Computed values

B3P2N, 2D sheet by DFT-PBEsol (remark: doubtful: the cell and its end members may not have kept one structure) → mixing energy relative to isostructural BN and BP sheets 151.2 meV per atom
B2PN, sheet by GFN1-xTB (tight binding) (remark: doubtful: the cell and its end members may not have kept one structure) → mixing energy relative to isostructural BN and BP sheets 374.7 meV per atom
B6P5N, 2D sheet by GFN1-xTB (tight binding) (remark: doubtful: the cell and its end members may not have kept one structure) → mixing energy relative to isostructural BN and BP sheets 134.7 meV per atom
B6PN5, 2D sheet by DFT-PBEsol (remark: doubtful: the cell and its end members may not have kept one structure) → mixing energy relative to isostructural BN and BP sheets 246.2 meV per atom